Relaxed structures from a DFT study of B on Zn's site in MgZn7Se8 (F-43m)

They can include metastable forms and reference structures, such as a clean host or a free molecule. Learned potentials proposed many of the starting structures, and made any amorphous part.

A periodic cell (BMg4Se32Zn27, charge +1), relaxed in r2SCAN:
64
Lattice="0 11.4043 0 -11.4043 0 0 0 0 11.4043" pbc="T T T"
Zn -2.848 2.841 0.012
Zn -8.562 8.555 0.011
Zn -5.702 11.402 -0.001
Se -7.154 4.249 1.435
Se -4.243 7.162 1.443
Se -1.453 9.952 1.448
Se -9.947 1.458 1.455
Se -4.292 1.461 1.458
Se -1.46 4.291 1.456
Se -9.943 7.112 1.457
Se -7.113 9.944 1.456
Zn -2.846 0.009 2.842
Zn -0.015 2.842 2.845
Zn -11.395 8.559 2.842
Zn -8.562 11.389 2.843
Zn -5.752 2.89 2.887
Zn -8.518 5.648 2.883
Zn -2.893 5.743 2.886
Zn -5.663 8.51 2.889
Se -7.16 1.446 4.242
Se -9.958 4.243 4.244
Se -1.449 7.16 4.238
Se -4.245 9.954 4.239
Se -1.461 1.461 4.289
Se -9.943 9.944 4.288
Se -4.459 4.46 4.455
Se -6.945 6.944 4.454
Mg -5.696 0.002 5.692
Zn -8.516 2.886 5.655
Mg -11.403 5.708 5.692
B -5.698 5.708 5.692
Zn -8.516 8.515 5.748
Zn -2.894 8.51 5.656
Zn -0.002 11.401 5.699
Zn -2.889 2.887 5.751
Se -6.939 4.465 6.931
Se -4.459 6.944 6.939
Se -9.943 1.459 7.108
Se -1.439 4.249 7.15
Se -1.461 9.942 7.107
Se -7.154 9.963 7.149
Se -4.247 1.446 7.157
Se -9.958 7.157 7.155
Zn -5.659 2.89 8.51
Zn -2.89 5.647 8.511
Zn -8.515 5.743 8.508
Zn -5.756 8.512 8.51
Zn -8.558 0.007 8.556
Zn -11.393 2.842 8.557
Zn -0.015 8.554 8.557
Zn -2.85 11.387 8.557
Se -7.11 1.461 9.938
Se -1.461 1.457 9.941
Se -9.942 4.294 9.938
Se -1.462 7.11 9.937
Se -9.946 9.943 9.941
Se -4.294 9.942 9.937
Se -4.248 4.242 9.955
Se -7.162 7.156 9.953
Mg -11.401 0.003 11.395
Zn -8.56 2.843 11.388
Mg -5.697 5.708 11.398
Zn -0.002 5.702 11.402
Zn -2.845 8.559 11.388

A periodic cell (BMg4Se32Zn27, charge -1), relaxed in r2SCAN with forces of up to 0.14 eV/Å left:
64
Lattice="0 11.4043 0 -11.4043 0 0 0 0 11.4043" pbc="T T T"
Zn -5.694 0.03 0.029
Zn -2.881 2.851 0.023
Zn -11.377 5.71 0.027
Zn -8.553 8.524 0.021
Zn -2.839 8.57 0.029
Se -9.951 1.454 1.446
Se -7.184 4.222 1.382
Se -1.457 4.293 1.436
Se -7.112 9.948 1.435
Se -4.305 1.461 1.475
Se -9.948 7.103 1.47
Se -4.25 7.157 1.464
Se -1.448 9.957 1.493
Zn -0.054 2.823 2.828
Zn -8.582 11.35 2.827
Zn -2.881 0.006 2.874
Zn -5.811 2.93 2.937
Zn -8.484 5.597 2.928
Zn -2.899 5.708 2.92
Zn -11.401 8.525 2.874
Zn -5.704 8.504 2.923
Se -7.181 1.375 4.216
Se -10.03 4.224 4.216
Se -1.457 1.443 4.301
Se -1.483 7.184 4.269
Se -9.961 9.947 4.301
Se -4.223 9.922 4.268
Se -4.414 4.353 4.377
Se -7.056 6.983 4.374
B -6.553 4.846 4.841
Zn -8.459 2.946 5.586
Zn -11.373 0.031 5.709
Zn -2.879 2.915 5.732
Mg -0.021 5.708 5.701
Zn -8.488 8.523 5.731
Mg -5.697 11.383 5.701
Zn -2.877 8.529 5.814
Se -7.009 4.394 6.971
Se -9.922 1.484 7.08
Se -4.301 7.104 7.115
Se -1.392 10.013 7.142
Se -4.234 1.452 7.161
Se -1.465 4.271 7.193
Se -9.953 7.171 7.161
Se -7.134 9.94 7.193
Zn -8.546 0.027 8.521
Zn -11.378 2.861 8.522
Zn -5.67 2.911 8.504
Zn -8.493 5.735 8.503
Zn -2.874 5.805 8.541
Zn -5.599 8.532 8.54
Zn -2.828 0.015 8.579
Zn -11.391 8.577 8.58
Se -7.104 1.451 9.936
Se -9.954 4.302 9.935
Se -4.213 4.261 9.935
Se -7.143 7.192 9.933
Se -1.443 1.497 9.952
Se -1.398 7.149 10.012
Se -9.908 9.963 9.953
Se -4.258 10.011 10.011
Zn -8.574 2.832 11.35
Mg -5.703 5.702 11.378
Mg -0.006 11.399 11.396

A periodic cell (BMg4Se32Zn27, atomic moments summing to 0.5 μB), relaxed in r2SCAN:
64
Lattice="0 11.4043 0 -11.4043 0 0 0 0 11.4043" pbc="T T T"
Zn -5.715 0.012 0.019
Zn -2.874 2.877 0.001
Zn -11.394 5.693 0.021
Zn -8.527 8.532 0.001
Zn -2.83 8.575 0.022
Se -4.272 1.433 1.432
Se -7.18 4.225 1.428
Se -9.971 7.133 1.434
Se -4.254 7.15 1.435
Se -9.95 1.454 1.45
Se -1.47 4.293 1.464
Se -7.112 9.935 1.465
Se -1.446 9.96 1.493
Zn -5.751 2.827 2.83
Zn -0.033 2.829 2.841
Zn -8.578 5.654 2.831
Zn -8.575 11.372 2.842
Zn -2.916 5.742 2.902
Zn -5.662 8.489 2.902
Zn -0.01 8.53 2.88
Zn -2.876 11.396 2.88
Se -7.186 1.434 4.225
Se -9.973 4.219 4.224
Se -1.472 1.462 4.297
Se -1.492 7.171 4.271
Se -9.944 9.933 4.297
Se -4.234 9.914 4.27
Se -4.523 4.359 4.361
Se -7.045 6.882 4.361
B -6.251 5.154 5.135
Zn -11.387 0.019 5.695
Zn -8.557 2.85 5.672
Mg -0.018 5.689 5.681
Mg -5.717 11.387 5.681
Zn -2.9 2.903 5.757
Zn -8.502 8.505 5.757
Zn -2.876 8.53 5.819
Se -7.02 4.386 6.883
Se -9.964 1.441 7.128
Se -4.303 7.104 7.113
Se -1.395 10.011 7.141
Se -4.246 1.435 7.152
Se -1.482 4.278 7.173
Se -9.97 7.159 7.152
Se -7.128 9.924 7.173
Zn -8.524 0.001 8.532
Zn -5.647 2.896 8.498
Zn -0.001 2.881 8.532
Zn -8.509 5.759 8.499
Zn -2.874 5.812 8.54
Zn -5.593 8.532 8.54
Zn -2.825 0.012 8.582
Zn -11.393 8.581 8.582
Se -7.106 1.467 9.929
Se -9.94 4.301 9.929
Se -4.23 4.269 9.921
Se -7.135 7.176 9.921
Se -1.447 1.502 9.954
Se -1.395 7.146 10.01
Se -9.903 9.96 9.954
Se -4.26 10.01 10.011
Zn -8.569 2.839 11.371
Mg -5.719 5.685 11.38
Mg -0.004 11.402 11.395

A periodic cell (BMg4Se32Zn27, charge +1), relaxed in r2SCAN:
64
Lattice="0 11.4043 0 -11.4043 0 0 0 0 11.4043" pbc="T T T"
Mg -0.008 0.029 0.035
Zn -2.798 2.786 0.045
Zn -8.594 2.882 0.048
Zn -11.355 5.657 0.046
Mg -5.683 5.7 0.003
Zn -2.855 8.525 0.013
Zn -8.546 8.554 0
Zn -5.716 11.384 0.005
Se -4.279 1.418 1.433
Se -9.974 7.132 1.435
Se -1.442 9.934 1.45
Se -7.15 4.238 1.464
Se -4.203 7.111 1.492
Se -7.16 10.002 1.452
Se -10.138 1.62 1.643
Se -1.229 4.081 1.621
Zn -2.798 0.028 2.806
Zn -8.594 5.654 2.82
Zn -8.593 0.026 2.907
B -11.374 2.848 2.855
Zn -5.694 2.847 2.856
Zn -2.798 5.656 2.917
Zn -5.693 8.539 2.863
Zn -0.005 8.547 2.857
Se -1.226 1.614 4.089
Se -10.138 4.059 4.082
Se -7.152 1.458 4.244
Se -4.203 9.977 4.227
Se -4.279 4.269 4.284
Se -7.161 7.086 4.269
Se -1.445 7.166 4.261
Se -9.981 9.963 4.284
Zn -11.367 0.033 5.669
Zn -8.593 2.796 5.677
Zn -2.798 2.896 5.675
Zn -5.716 5.697 5.722
Mg -0.009 5.667 5.674
Zn -8.546 8.537 5.721
Zn -2.858 8.56 5.714
Mg -5.682 11.401 5.706
Se -9.981 1.419 7.144
Se -4.203 1.475 7.13
Se -7.16 4.25 7.104
Se -9.956 7.132 7.147
Se -4.271 7.119 7.137
Se -1.409 10.005 7.101
Se -1.442 4.252 7.173
Se -7.151 9.948 7.159
Zn -2.858 11.392 8.547
Zn -5.693 2.839 8.567
Zn -0.005 2.845 8.559
Zn -8.546 5.702 8.553
Zn -2.855 5.689 8.581
Zn -5.703 8.547 8.559
Zn -0.002 8.541 8.565
Zn -8.546 11.385 8.569
Se -1.445 1.441 9.941
Se -7.161 1.433 10.02
Se -4.203 4.211 9.996
Se -9.975 4.266 9.975
Se -1.408 7.085 10.021
Se -7.155 7.152 9.954
Se -9.956 9.96 9.975
Se -4.271 9.968 9.987

A periodic cell (BMg4Se32Zn27, charge -1), relaxed in r2SCAN with forces of up to 0.14 eV/Å left:
64
Lattice="0 11.4043 0 -11.4043 0 0 0 0 11.4043" pbc="T T T"
Zn -2.846 2.941 0.042
Mg -5.736 5.688 0.014
Zn -8.596 8.521 0.03
Mg -0.022 0.043 0.107
Zn -8.669 2.851 0.125
Se -4.305 1.428 1.396
Se -1.41 4.346 1.356
Se -10.016 7.081 1.43
Se -4.276 7.173 1.447
Se -7.1 9.949 1.39
Se -7.179 4.207 1.495
Se -1.472 9.905 1.485
Se -10.064 1.485 1.765
Zn -2.813 0.032 2.839
Zn -2.846 5.66 2.76
Zn -8.503 11.305 2.847
Zn -5.693 2.814 2.888
Zn -8.669 5.577 2.851
Zn -5.716 8.531 2.876
Zn -0.034 8.482 2.879
B -10.918 2.017 3.685
Se -1.588 1.984 3.718
Se -10.063 3.937 4.218
Se -4.217 9.949 4.234
Se -7.155 1.421 4.281
Se -4.305 4.306 4.274
Se -7.184 7.053 4.254
Se -1.49 7.105 4.258
Se -9.889 9.827 4.252
Zn -10.607 0.585 5.117
Zn -2.813 2.864 5.671
Mg -0.021 5.595 5.659
Zn -5.698 5.723 5.684
Zn -2.771 8.614 5.746
Mg -5.677 11.372 5.734
Zn -8.503 2.855 5.802
Zn -8.538 8.455 5.754
Se -1.327 10.13 6.977
Se -4.275 7.161 7.102
Se -4.217 1.468 7.157
Se -1.471 4.217 7.202
Se -7.099 4.313 7.158
Se -9.996 7.101 7.163
Se -7.174 9.912 7.194
Se -9.888 1.449 7.28
Zn -0.078 8.658 8.449
Zn -2.888 5.721 8.544
Zn -2.771 11.361 8.493
Zn -5.716 2.826 8.576
Zn -0.033 2.822 8.624
Zn -8.596 5.672 8.586
Zn -5.699 8.525 8.582
Zn -8.537 11.351 8.652
Se -4.275 4.255 9.934
Se -1.467 7.213 9.893
Se -4.274 10.005 9.947
Se -1.49 1.444 10.001
Se -10.017 4.272 10.025
Se -7.197 7.149 9.957
Se -9.996 9.943 10.006
Se -7.184 1.448 10.053
Zn -5.699 0.019 11.384
Zn -0.128 5.755 11.352
Zn -2.888 8.562 11.385

A periodic cell (BMg4Se32Zn27, atomic moments summing to 0.5 μB), relaxed in r2SCAN:
64
Lattice="0 11.4043 0 -11.4043 0 0 0 0 11.4043" pbc="T T T"
Zn -5.703 0.021 0.02
Zn -2.836 2.958 0.02
Zn -0.123 5.677 0.025
Zn -8.585 8.544 0.026
Mg -0.022 0.072 0.067
Zn -8.605 2.892 0.057
Se -4.256 1.45 1.415
Se -10.011 7.099 1.423
Se -4.272 7.195 1.449
Se -7.136 9.984 1.426
Se -7.144 4.229 1.473
Se -1.411 4.247 1.455
Se -1.44 9.924 1.451
Se -10.03 1.538 1.706
Zn -2.836 5.682 2.744
Zn -2.786 0.042 2.786
Zn -8.605 5.645 2.811
Zn -5.677 2.827 2.876
Zn -11.402 8.526 2.874
Zn -5.715 8.568 2.87
Zn -8.532 11.376 2.901
B -10.874 2.336 3.366
Se -1.181 1.537 4.165
Se -10.03 3.996 4.164
Se -1.474 7.136 4.22
Se -4.19 9.991 4.214
Se -7.129 1.438 4.265
Se -4.256 4.287 4.253
Se -7.169 7.088 4.266
Se -9.968 9.95 4.293
Mg -0.022 5.635 5.631
Zn -11.374 0.002 5.7
Zn -8.532 2.801 5.731
Zn -2.785 2.916 5.659
Zn -5.703 5.682 5.681
Zn -8.554 8.523 5.726
Zn -2.835 8.556 5.675
Mg -5.661 11.391 5.715
Se -4.19 1.489 7.116
Se -7.136 4.276 7.122
Se -9.974 7.116 7.132
Se -4.292 7.15 7.096
Se -1.429 9.995 7.111
Se -9.968 1.41 7.157
Se -1.441 4.251 7.182
Se -7.161 9.948 7.159
Zn -5.715 2.832 8.538
Zn -2.878 5.726 8.536
Zn -0.004 8.57 8.536
Zn -2.836 0.026 8.55
Zn -11.402 2.829 8.58
Zn -8.585 5.676 8.562
Zn -5.725 8.546 8.56
Zn -8.554 11.381 8.583
Se -4.272 4.254 9.911
Se -7.204 7.165 9.941
Se -1.448 7.159 9.948
Se -7.169 1.437 10.019
Se -1.475 1.481 9.97
Se -10.01 4.279 10.007
Se -9.974 9.975 9.99
Se -4.292 10.009 9.957
Mg -5.716 5.717 11.39
Zn -2.878 8.57 11.381

A periodic cell (BMg4Se32Zn27, atomic moments summing to 0.5 μB), relaxed in r2SCAN:
64
Lattice="0 11.4043 0 -11.4043 0 0 0 0 11.4043" pbc="T T T"
Mg -11.3 -0.001 0.005
Zn -8.585 2.717 0.029
Zn -11.366 5.632 0.049
Zn -2.811 2.777 0.05
Se -4.308 1.419 1.424
Se -7.176 4.199 1.434
Se -9.993 7.127 1.427
Se -4.242 7.141 1.448
Se -7.117 9.94 1.395
Se -1.445 9.96 1.427
Se -9.994 1.481 1.497
Se -1.344 4.168 1.659
Zn -8.591 0.006 2.732
Zn -2.817 0.039 2.779
Zn -8.603 5.637 2.782
Zn -5.713 8.523 2.845
Zn -5.732 2.851 2.873
Zn -2.877 5.702 2.884
Zn -0.03 8.569 2.854
B -0.566 3.436 3.435
Se -10.143 4.103 4.109
Se -7.18 1.419 4.211
Se -1.321 1.649 4.161
Se -1.489 7.187 4.239
Se -9.972 9.977 4.242
Se -4.213 9.974 4.197
Se -4.301 4.276 4.283
Se -7.177 7.07 4.252
Zn -11.358 0.04 5.637
Mg -0.067 5.643 5.641
Zn -8.608 2.756 5.653
Zn -2.848 2.876 5.695
Zn -5.738 5.679 5.709
Zn -8.59 8.52 5.68
Zn -2.876 8.576 5.703
Mg -5.699 11.396 5.68
Se -9.993 1.413 7.143
Se -4.222 1.443 7.14
Se -7.179 4.224 7.083
Se -9.979 7.102 7.115
Se -4.28 7.111 7.118
Se -7.16 9.905 7.118
Se -1.406 10.006 7.075
Se -1.474 4.234 7.187
Zn -5.69 2.828 8.535
Zn -8.591 5.657 8.533
Zn -5.714 8.525 8.538
Zn -0.01 8.512 8.522
Zn -8.535 11.359 8.529
Zn -2.833 11.388 8.541
Zn -0.024 2.847 8.579
Zn -2.871 5.684 8.577
Se -7.112 1.393 9.942
Se -7.167 7.111 9.91
Se -9.931 9.892 9.9
Se -1.44 1.423 9.963
Se -9.972 4.232 9.996
Se -4.213 4.198 9.982
Se -1.41 7.069 10.005
Se -4.258 9.944 9.954
Mg -5.708 5.671 11.401
Zn -8.543 8.514 11.374
Zn -2.832 8.527 11.403
Zn -5.701 11.366 11.371

A periodic cell (BMg8Se64Zn55, charge +1), relaxed in r2SCAN:
128
Lattice="-11.4043 0 11.4043 0 11.4043 11.4043 -11.4043 11.4043 0" pbc="T T T"
Mg -0.017 0.027 0.027
Zn -2.809 2.802 0.028
Zn -2.807 0.032 2.797
Zn -2.809 5.676 2.904
Zn -8.591 11.434 2.893
Se -12.638 13.018 4.088
Se -4.279 4.273 4.272
Se -7.127 7.127 4.271
Se -9.985 9.966 4.271
Zn -8.551 2.853 5.696
Zn -2.808 2.909 5.672
Zn -5.707 5.712 5.71
Mg -0.017 5.673 5.673
Zn -8.545 8.546 5.709
Zn -14.25 8.56 5.696
Zn -2.856 8.564 5.709
Mg -17.092 11.408 5.697
Zn -11.362 11.438 5.669
Mg -5.697 11.399 5.706
Zn -8.589 14.216 5.672
Se -7.125 4.269 7.128
Se -4.273 7.13 7.128
Se -12.819 10.012 7.094
Se -9.983 12.835 7.138
Se -15.605 12.879 7.122
Se -9.95 7.161 7.159
Se -7.162 9.946 7.16
Se -12.85 15.653 7.174
Zn -8.543 5.712 8.542
Zn -14.251 11.413 8.547
Zn -2.857 11.399 8.543
Zn -17.101 14.251 8.55
Zn -8.551 0.002 8.552
Zn -14.25 5.699 8.557
Zn -2.857 5.712 8.56
Zn -17.104 8.555 8.554
Zn -11.407 8.555 8.552
Zn -5.703 8.555 8.552
Zn -8.544 11.399 8.561
Zn -11.407 14.26 8.58
Se -7.161 7.16 9.946
Se -9.947 9.944 9.944
Se -12.864 12.86 9.95
Se -15.645 15.642 9.943
Se -9.984 4.271 9.964
Se -12.818 7.095 10.011
Se -15.675 9.98 9.979
Se -4.273 9.976 9.975
Se -18.566 12.841 10.012
Se -7.127 12.835 9.979
Se -9.971 15.683 9.98
Se -12.824 18.532 9.978
Zn -8.59 2.897 11.432
Mg -17.092 5.697 11.407
Zn -11.358 5.672 11.434
Mg -5.695 5.706 11.398
Zn -2.856 8.547 11.396
Zn -19.957 8.555 11.402
Zn -14.251 8.55 11.409
Zn -8.543 8.564 11.396
Zn -17.11 11.408 11.406
Mg -11.399 11.407 11.407
Zn -5.707 11.397 11.395
Zn -14.251 14.26 11.406
Zn -8.554 14.257 11.409
Zn -11.404 17.105 11.406
Se -9.983 7.14 12.835
Se -18.567 10.011 12.84
Se -7.125 9.978 12.836
Se -15.679 12.827 12.827
Se -4.278 12.833 12.832
Se -12.828 15.679 12.831
Se -9.972 18.53 12.827
Se -15.607 7.126 12.877
Se -12.865 9.949 12.861
Se -9.942 12.865 12.864
Se -18.561 15.64 12.87
Se -7.159 15.65 12.861
Se -15.646 18.566 12.867
Se -12.852 21.337 12.858
Se -12.641 4.09 13.016
Se -21.548 13.038 13.036
Zn -8.589 5.675 14.211
Zn -17.102 8.553 14.251
Zn -11.406 8.583 14.259
Zn -14.251 11.41 14.257
Zn -8.552 11.412 14.254
B -22.793 14.255 14.253
Zn -17.08 14.257 14.255
Zn -11.401 14.257 14.254
Zn -5.72 14.257 14.254
Zn -14.251 17.106 14.252
Zn -8.553 17.104 14.255
Zn -11.408 19.933 14.251
Zn -17.101 19.962 14.259
Se -21.548 15.473 15.47
Se -15.646 9.946 15.641
Se -18.562 12.87 15.64
Se -7.155 12.861 15.649
Se -9.94 15.645 15.644
Se -15.604 21.387 15.631
Se -12.849 7.174 15.652
Se -9.97 9.981 15.683
Se -12.827 12.831 15.678
Se -15.678 15.683 15.683
Se -18.565 18.499 15.669
Se -12.864 18.561 15.65
Zn -8.551 8.556 17.107
Zn -11.403 11.409 17.102
Zn -14.251 14.255 17.102
Zn -17.11 17.107 17.104
Mg -11.4 17.101 17.101
Se -12.824 9.979 18.531
Se -9.97 12.827 18.529
Se -18.566 15.67 18.5
Se -21.355 18.542 18.539
Se -15.675 18.532 18.531
Se -15.646 12.868 18.563
Se -12.865 15.65 18.561
Se -18.559 21.352 18.563
Zn -11.407 14.252 19.929
Zn -17.102 14.259 19.958
Zn -19.958 17.111 19.958
Zn -22.802 19.96 19.956
Se -12.851 12.858 21.337
Se -15.606 15.632 21.383
Se -18.559 18.563 21.353
Se -21.353 21.374 21.372

A periodic cell (BMg8Se64Zn55, charge -1), relaxed in r2SCAN:
128
Lattice="-11.4043 0 11.4043 0 11.4043 11.4043 -11.4043 11.4043 0" pbc="T T T"
Mg -11.415 11.467 0.1
Zn -2.8 0.052 2.826
Zn -5.677 2.854 2.848
Zn -8.533 5.693 2.855
Se -12.985 13.383 3.732
B -10.902 13.431 3.669
Se -4.289 4.31 4.265
Se -7.098 7.106 4.278
Se -9.857 9.844 4.252
Zn -10.591 12.005 5.1
Mg -11.416 17.002 5.635
Mg -5.693 0.007 5.693
Zn -8.552 2.848 5.705
Zn -2.804 2.881 5.658
Mg -11.397 5.706 5.708
Zn -5.693 5.68 5.707
Zn -2.825 8.518 5.706
Zn -14.187 8.667 5.736
Mg -5.671 11.375 5.729
Zn -8.504 8.484 5.751
Se -12.727 10.153 6.955
Se -7.141 4.272 7.142
Se -4.262 7.105 7.142
Se -15.636 12.889 7.128
Se -9.953 7.154 7.186
Se -7.128 9.914 7.192
Se -12.851 15.63 7.188
Se -9.864 12.855 7.262
Zn -11.478 8.689 8.418
Zn -14.188 11.374 8.44
Zn -14.276 5.752 8.529
Zn -17.103 8.579 8.529
Zn -8.572 0.01 8.569
Zn -5.719 2.836 8.556
Zn -11.42 2.859 8.577
Zn -8.575 5.691 8.58
Zn -5.678 8.523 8.584
Zn -8.504 11.358 8.622
Zn -2.824 11.403 8.59
Zn -11.396 14.244 8.588
Zn -14.249 17.087 8.571
Zn -11.394 19.95 8.56
Se -12.852 7.229 9.878
Se -15.675 10.023 9.921
Se -12.87 12.843 9.943
Se -10.005 4.28 10.004
Se -7.16 7.139 9.968
Se -9.951 9.918 9.95
Se -4.26 9.962 9.999
Se -7.097 12.829 9.999
Se -18.602 12.855 10.031
Se -15.657 15.63 9.961
Se -9.957 15.682 9.986
Se -12.821 18.518 9.993
Zn -11.529 5.764 11.342
Zn -14.227 2.955 11.447
Mg -17.099 5.716 11.387
Zn -8.575 8.528 11.419
Zn -14.277 8.58 11.356
Zn -17.091 11.424 11.365
Mg -11.398 11.395 11.396
Zn -5.692 11.399 11.427
Zn -14.245 14.24 11.406
Zn -8.533 14.252 11.414
Mg -17.12 17.082 11.427
Zn -11.386 17.097 11.415
Zn -14.249 19.942 11.427
Zn -8.671 2.87 11.519
Se -12.78 4.337 12.772
Se -10.007 7.101 12.824
Se -15.649 7.185 12.832
Se -18.483 9.965 12.789
Se -7.141 9.965 12.834
Se -15.675 12.82 12.836
Se -4.29 12.841 12.794
Se -12.827 15.675 12.836
Se -9.957 18.522 12.827
Se -12.867 9.937 12.853
Se -9.944 12.861 12.861
Se -18.569 15.608 12.901
Se -7.145 15.653 12.857
Se -15.658 18.549 12.879
Se -12.85 21.325 12.884
Se -21.457 12.896 13.149
Zn -8.671 5.589 14.236
Zn -14.227 5.663 14.153
Zn -11.421 8.53 14.249
Zn -19.894 11.332 14.239
Zn -17.086 8.541 14.251
Zn -5.718 8.553 14.272
Zn -14.247 11.388 14.257
Zn -8.553 11.403 14.259
Zn -17.097 14.218 14.296
Zn -11.398 14.251 14.259
Zn -14.245 17.108 14.271
Zn -11.393 19.927 14.269
Se -12.863 7.125 15.639
Se -7.163 12.868 15.642
Se -21.463 15.359 15.604
Se -9.941 15.646 15.648
Se -15.632 21.383 15.62
Se -15.627 9.924 15.659
Se -9.99 9.971 15.673
Se -18.544 12.826 15.686
Se -12.83 12.825 15.685
Se -15.675 15.675 15.69
Se -18.602 18.478 15.652
Se -12.868 18.568 15.667
Zn -8.572 8.538 17.097
Zn -11.402 11.399 17.113
Zn -14.248 14.255 17.125
Zn -17.093 17.147 17.089
Zn -19.901 14.275 17.179
Se -12.824 9.967 18.543
Se -9.99 12.836 18.539
Se -18.485 15.719 18.543
Se -21.383 18.522 18.526
Se -15.674 18.588 18.488
Se -15.628 12.849 18.586
Se -12.867 15.657 18.574
Se -18.594 21.363 18.551
Zn -19.956 17.121 19.949
Zn -17.087 14.26 19.969
Se -15.647 15.676 21.323
Se -18.565 18.582 21.332
Se -12.862 12.874 21.387
Se -21.381 21.385 21.39
Zn -19.956 19.965 22.796

A periodic cell (BMg8Se64Zn55, atomic moments summing to 0.5 μB), relaxed in r2SCAN:
128
Lattice="-11.4043 0 11.4043 0 11.4043 11.4043 -11.4043 11.4043 0" pbc="T T T"
Mg -0.027 0.063 0.065
Zn -2.796 0.063 2.794
Zn -8.542 5.702 2.847
Zn -5.688 2.853 2.851
Zn -11.385 8.536 2.868
Zn -8.531 11.386 2.889
B -10.833 13.68 3.416
Se -4.254 4.3 4.237
Se -12.59 12.927 4.182
Se -7.112 7.117 4.278
Se -9.952 9.945 4.294
Zn -2.803 2.917 5.643
Mg -0.03 5.631 5.633
Mg -5.695 0.004 5.695
Zn -8.551 2.853 5.696
Mg -11.398 5.695 5.708
Zn -5.68 5.689 5.699
Zn -8.53 8.526 5.723
Zn -14.249 8.58 5.68
Zn -11.35 11.403 5.705
Mg -5.676 11.379 5.725
Zn -8.535 14.222 5.719
Se -7.125 4.272 7.128
Se -4.263 7.119 7.132
Se -12.821 9.999 7.107
Se -15.611 12.893 7.106
Se -9.939 7.149 7.173
Se -7.144 9.925 7.18
Se -9.952 12.813 7.161
Se -12.845 15.638 7.18
Zn -5.703 2.842 8.544
Zn -11.398 8.569 8.539
Zn -14.251 11.429 8.527
Zn -8.57 0.012 8.56
Zn -11.415 2.854 8.56
Zn -8.549 5.691 8.571
Zn -5.684 8.536 8.573
Zn -8.528 11.384 8.579
Zn -11.385 14.24 8.573
Zn -14.249 17.106 8.559
Se -12.861 7.168 9.941
Se -15.702 10.017 9.95
Se -12.86 12.857 9.949
Se -15.646 15.637 9.942
Se -10.019 4.299 9.99
Se -7.15 7.144 9.962
Se -9.937 9.932 9.956
Se -4.262 9.976 9.987
Se -7.112 12.828 9.988
Se -18.585 12.858 10.009
Se -9.969 15.683 9.98
Se -12.822 18.533 9.978
Zn -8.623 2.915 11.442
Zn -14.227 2.973 11.41
Zn -11.533 5.698 11.414
Zn -8.548 8.538 11.418
Zn -19.968 8.571 11.395
Zn -14.283 8.582 11.377
Zn -17.124 11.428 11.396
Mg -11.4 11.395 11.408
Zn -5.679 11.411 11.421
Zn -14.25 14.257 11.402
Zn -8.544 14.259 11.406
Mg -17.095 17.093 11.416
Zn -11.4 17.11 11.403
Zn -14.25 19.955 11.408
Se -10.017 7.117 12.807
Se -15.675 7.192 12.831
Se -18.54 9.989 12.825
Se -7.124 9.978 12.834
Se -15.678 12.828 12.827
Se -4.252 12.867 12.809
Se -12.829 15.683 12.827
Se -9.97 18.53 12.827
Se -12.798 4.254 12.855
Se -12.871 9.941 12.856
Se -9.944 12.866 12.858
Se -18.559 15.628 12.879
Se -7.152 15.648 12.861
Se -15.647 18.567 12.873
Se -12.844 21.332 12.873
Se -21.442 12.947 13.096
Zn -14.228 5.702 14.132
Zn -8.619 5.662 14.191
Zn -11.414 8.549 14.255
Zn -17.108 8.562 14.253
Zn -5.703 8.563 14.264
Zn -14.253 11.4 14.253
Zn -8.552 11.412 14.254
Zn -17.087 14.236 14.276
Zn -11.401 14.259 14.251
Zn -14.251 17.11 14.256
Se -12.873 7.141 15.623
Se -15.636 9.934 15.649
Se -7.156 12.866 15.643
Se -21.449 15.41 15.554
Se -9.941 15.649 15.642
Se -15.609 21.402 15.618
Se -9.984 9.981 15.67
Se -18.535 12.842 15.67
Se -12.834 12.835 15.675
Se -15.678 15.684 15.683
Se -18.584 18.498 15.651
Se -12.859 18.561 15.654
Zn -14.234 8.539 17.102
Zn -8.571 8.545 17.095
Zn -11.404 11.412 17.1
Zn -14.254 14.259 17.112
Zn -17.123 17.117 17.088
Se -12.824 9.979 18.531
Se -9.985 12.84 18.529
Se -18.542 15.685 18.52
Se -21.383 18.528 18.518
Se -15.7 18.561 18.497
Se -15.637 12.86 18.574
Se -12.87 15.655 18.569
Se -18.588 21.36 18.553
Zn -11.395 8.56 19.949
Zn -17.11 14.257 19.947
Zn -19.968 17.119 19.941
Zn -14.279 17.136 19.934
Zn -17.119 19.976 19.943
Zn -14.234 11.412 19.973
Se -15.672 15.674 21.316
Se -18.584 18.582 21.333
Se -12.873 12.888 21.371
Se -21.379 21.391 21.382
Mg -17.12 17.119 22.791
